Formula  Space group  Functional  Result
Al3 Hf1 Ni1 Rh2 Zr2  Amm2  DFT-r2SCAN  electric field gradient V_zz at Rh 17.3 ×10²¹ V/m²; η_Q(Rh) 0.03
Cu1 Gd1 Ra1 S3  Cmcm  DFT-r2SCAN  electric field gradient V_zz at Ra -9.05 ×10²¹ V/m²; η_Q(Ra) 0.77; electric field gradient V_zz at Gd 4.34 ×10²¹ V/m²; η_Q(Gd) 0.29; absolute value of eQV_zz/h at the gadolinium nucleus 133 MHz; highest zero-field quadrupole resonance frequency of the Gd nuclei 67.5 MHz